Calculated properties

Within HSE06, of the electrons alone, at long wavelengths, tetragonal Lu4Sc4GaAl7O24 (I4_1/a) is found to have a n_max − n_min of 0.013 and a refractive index (RI) of 1.878.

triclinic Sc2HfO5 (P-1) was studied in r2SCAN, of the electrons alone, at long wavelengths, where its n_max − n_min equals 0.035 and its refractive index (RI) equals 2.103.

rhombohedral SrHf(BO3)2 (R-3) was studied in HSE06, of the electrons alone, at long wavelengths, where its n_max − n_min equals 0.121 and its refractive index (RI) equals 1.732.

monoclinic La2MoO6 (C2/c) was studied in r2SCAN+U, of the electrons alone, at long wavelengths, where its n_max − n_min equals 0.072 and its refractive index (RI) equals 2.089.

Within r2SCAN, of the electrons alone, at long wavelengths, orthorhombic AcTaO4 (Cmc2_1) is found to have a n_max − n_min of 0.067 and a refractive index (RI) of 2.128.

Ba3ZnO4 (R-3c) was studied in r2SCAN, of the electrons alone, at long wavelengths, where its n_max − n_min equals 0.037 and its refractive index (RI) equals 1.994.

Within HSE06, of the electrons alone, at long wavelengths, ZnTa2O6 (Pbcn) is found to have a n_max − n_min of 0.062 and a refractive index (RI) of 2.152.

double perovskite La2MgHfO6 was studied in r2SCAN, of the electrons alone, at long wavelengths, where its n_max − n_min equals 0.042 and its refractive index (RI) equals 2.081.

Within r2SCAN, of the electrons alone, at long wavelengths, aragonite-type NdBO3 is found to have a n_max − n_min of 0.095 and a refractive index (RI) of 1.887. When NdBO3 (Pnma) is measured, the refractive index is 1.903 (at 589 nm, greatest principal value).

MgHfTa2O8 (C2/c) was studied in HSE06, of the electrons alone, at long wavelengths, where its n_max − n_min equals 0.083 and its refractive index (RI) equals 2.028.

Within r2SCAN, of the electrons alone, at long wavelengths, YSc3O6 (P21/m) is found to have a n_max − n_min of 0.082 and a refractive index (RI) of 2.125.

Within r2SCAN, of the electrons alone, at long wavelengths, orthorhombic Ga2ZrO5 (Cmcm) is found to have a n_max − n_min of 0.057 and a refractive index (RI) of 1.974.

Within r2SCAN, of the electrons alone, at long wavelengths, NdTaO4 (C2/c) is found to have a n_max − n_min of 0.105 and a refractive index (RI) of 2.071.

M'-type GdTaO4 was studied in HSE06, on the structure from r2SCAN, of the electrons alone, at long wavelengths, where its n_max − n_min equals 0.098 and its refractive index (RI) equals 2.041.

Within HSE06, of the electrons alone, at long wavelengths, Ca2YGa3HfSi2O14 (C2) is found to have a n_max − n_min of 0.045 and a refractive index (RI) of 1.777.

alpha-SrTa2O6 was studied in r2SCAN, of the electrons alone, at long wavelengths, where its n_max − n_min equals 0.189 and its refractive index (RI) equals 2.114.

cubic La2O3 was studied in HSE06, of the electrons alone, at long wavelengths, where its n_max − n_min equals 0.000 and its refractive index (RI) equals 1.930. Measurements on La2O3 (P-3m1) find a refractive index of 1.89 (at 2000 nm).

Within HSE06, of the electrons alone, at long wavelengths, triclinic Tm2Hf2O7 (P1) is found to have a n_max − n_min of 0.045 and a refractive index (RI) of 1.991.

Within r2SCAN, of the electrons alone, at long wavelengths, monoclinic Mg2Te3O8 (C2/c) is found to have a n_max − n_min of 0.258 and a refractive index (RI) of 1.921.

rhombohedral Mg2ScTaO6 (R3) was studied in r2SCAN, of the electrons alone, at long wavelengths, where its n_max − n_min equals 0.029 and its refractive index (RI) equals 2.002.

Within HSE06, of the electrons alone, at long wavelengths, monoclinic CaLa2ZrO6 (P2_1/c) is found to have a n_max − n_min of 0.058 and a refractive index (RI) of 2.007.

Within HSE06, of the electrons alone, at long wavelengths, Lu2MgGeO6 (P21/c) is found to have a n_max − n_min of 0.033 and a refractive index (RI) of 1.938.

monoclinic Y2O3 was studied in r2SCAN, of the electrons alone, at long wavelengths, where its n_max − n_min equals 0.040 and its refractive index (RI) equals 2.009. Experimentally, it has a refractive index of 1.97 (B, at 589 nm).

triclinic Hf3SnO8 (P-1) was studied in r2SCAN, of the electrons alone, at long wavelengths, where its n_max − n_min equals 0.086 and its refractive index (RI) equals 2.120.